DFT results

amorphous InGaO_x (In/Ga = 1/5), O atom (neighbours Ga at 1.83 Å (which has 4 O), Ga at 1.86 Å (4 O), In at 2.15 Å (6 O)), defect-free, quenched sample 6
functional: HSE06 ΔSCF on r2SCAN geometries
remark: not checked against measurements; a learned potential made the glass
core-level O 1s binding-energy shift (relative to its element's mean in the defect-free film): 0.21 eV

SiO2 on (001)-oriented Si, O atom (bonded to 2 Si at 1.58 to 1.68 Å with an angle of 159°; 2.6 Å from the defect's centre; 0.6 Å into the amorphous SiO2 from the interface) at a regular Si-Si bond with added F (charge +1; 0.2 Å into the amorphous SiO2 from the interface) in a stack
functional: r2SCAN ΔSCF on HSE06 geometries
remark: atoms' shifts narrowly missed their lab check; one small model of the interface
core-level O 1s binding-energy shift (relative to the mean line inside the amorphous SiO2 without the defect): 0.37 eV

amorphous GaZnO_x (Ga/Zn = 2/1), O atom (neighbours Ga at 1.85 Å (which has 4 O), Ga at 1.87 Å (4 O), Ga at 1.97 Å (5 O)) (the higher in initial-state shift of 2 such), defect-free, quenched sample 3
functional: r2SCAN ΔSCF
remark: not checked against measurements; a learned potential made the glass
core-level O 1s binding-energy shift (relative to its element's mean in the defect-free film): 0.72 eV

a-In–Ga–Zn–O with cation ratio In:Ga:Zn = 1:3:6, O atom (of those within 4 Å) whose 1s level changes most at an O vacancy holding one H (charge -1; with two electrons trapped on metals)
functional: r2SCAN ΔSCF
remark: not checked against measurements; a learned potential made the glass; without the cell's charged background, about 0.2 eV higher per unit of positive charge; some sites may ionize in a larger cell; some sites aren't minima in HSE06; some sites include a lasting rearrangement of the glass; most sites are probably less stable than at charge +1
core-level O 1s binding-energy shift (relative to its element's mean in the defect-free film, mean over the 3 sites where it's bonded to 1 In, 1 Ga and 2 Zn): -0.56 eV
core-level O 1s binding-energy shift (relative to its element's mean in the defect-free film, mean over the 5 sites where it's bonded to 4 Zn): -0.58 eV

a-InGaZnO4 at a low density of 5.53 g/cm³, O atom (neighbours Zn at 1.94 Å (which has 4 O), Zn at 2.13 Å (4 O), In at 2.14 Å (6 O), In at 2.22 Å (3 O); 2.91 Å from the defect) at an O vacancy with one H 2.6 Å away (charge -1; as H on metal; the missing O was bonded to 2 In and 1 Zn; the metals nearest to the vacant site are In at 1.5 Å, In at 1.9 Å, Zn at 3.3 Å, Zn at 3.4 Å and Zn at 3.5 Å)
functional: HSE06 ΔSCF on r2SCAN geometries
remark: not checked against measurements; a learned potential made the glass; the structure isn't a minimum in HSE06; metals trap two of the electrons, and in HSE06 such forms are almost never as stable as charge +1; without the cell's charged background, about 0.2 eV higher per unit of positive charge
core-level O 1s binding-energy shift (relative to its element's mean in the defect-free film): -0.08 eV

amorphous ZrO2/amorphous Al2O3 heterostructure, O atom (bonded to 4 Zr at 2.18 to 2.44 Å; 4.6 Å from the defect's centre; 5.4 Å into the amorphous ZrO2 from the other interface) at an O vacancy (charge +1; spin moment 1 μB; 5.6 Å into the amorphous ZrO2 from the interface) in a stack
functional: PBEsol ΔSCF on HSE06 geometries
remark: atoms' shifts narrowly missed their lab check; one small model of the interface; the mean of any spin-split line; includes a wider rearrangement of the stack
core-level O 1s binding-energy shift (relative to the same atom without the defect): 0.09 eV

a-HfO2 (6.7 F/nm²), O atom (bonded to H and C; donating an H bond to F) of intact adsorbed HCOOH, coverage 0.84 per nm²
functional: r2SCAN ΔSCF on r2SCAN+rVV10 geometries
remark: not checked against measurements; one small patch, and a learned potential made the glass; the surface is metastable, as it has a lower form; at best metastable, as a reacted form is lower; a bond of the surface opens; less sure, as electrons probably drifted into a level that the hole pulls down
core-level O 1s binding-energy shift (relative to O bonded to H and C in gaseous HCOOH): -0.82 eV
final-state (screening) part of the O 1s shift (relative to O bonded to H and C in gaseous HCOOH): -1.68 eV

(100)-oriented Si0.5Ge0.5 in the 2×1 dimer reconstruction with one chemisorbed Cl at every dimer atom, O atom (bonded to Ru, and to Si of the surface; one of 2 alike) of intact adsorbed RuO4, coverage 0.82 per nm²
functional: HSE06 ΔSCF on r2SCAN+rVV10 geometries
remark: not checked against measurements; one random arrangement of the alloy; at best metastable, as a reacted form is lower; a bond of the surface opens; less sure, as electrons probably drifted into a level that the hole pulls down
core-level O 1s binding-energy shift (relative to O bonded to Ru in gaseous RuO4): -2.77 eV